Calculated properties

DFT-PBEsol gives MgPd₂Sn₂ (space group P3̄m1) a volumetric mass density of 8.12 g/cc and a density of states at the Fermi level of 0.22 per eV per atom.
DFT-r2SCAN predicts that EuB₆ (space group Pm3̄m) has a volumetric mass density of 5.03 g/cc, an energy relative to competing phases of -176 meV per atom, a cohesive energy per atom of 6.17 eV atom⁻¹ and a density of states at the Fermi level of 0.26 per eV per atom. Experimentally, it has a density of 4.91 g/cm³ (cubic, 298 K).
DFT-r2SCAN predicts that Th₃V₂N₆ (space group I4/mmm) has a volumetric mass density of 10.00 g/cc, a cohesive energy per atom of 6.73 eV atom⁻¹ and a density of states at the Fermi level of 0.313 per eV per atom.
DFT-r2SCAN predicts that LuNi₂Ge₂ (space group I4/mmm) has a volumetric mass density of 9.43 g/cc, an energy relative to competing phases of -46 meV per atom, a cohesive energy per atom of 4.93 eV atom⁻¹ and a density of states at the Fermi level of 0.59 per eV per atom.